Simulation summary

crystal, symmetry, case, functional, remark, result
cubic InP, F-43m, "Mn_In, charge -1, spin 5/2, about Td symmetry, nucleus: P with 4 In at 2.55 to 2.57 Å, 4.89 Å from the atom with the most spin, mean of 12 alike", hybrid DFT (HSE06), the isotropic part lacks core polarization, ³¹P HFC Axx (principal value of smallest magnitude) 0.24 MHz; intermediate-magnitude principal value of the ³¹P hyperfine tensor 0.32 MHz; largest-magnitude eigenvalue of A(³¹P) 1.03 MHz
single I-for-Si substitution 2.3 Å deep in the Mo/Si-terminated (110) slab of tetragonal MoSi2, -, -, RPBE on rescaled rev-vdW-DF2 geometries, the same calculation in rev-vdW-DF2 missed its lab check on pure metals, "formation energy of substitutional I on the Si site relative to HI(g) − 1/2 H2(g) and Si(s) 4.71 eV; impurity segregation energy, E(this site) − E(same site type 4.5 Å deep) -0.38 eV"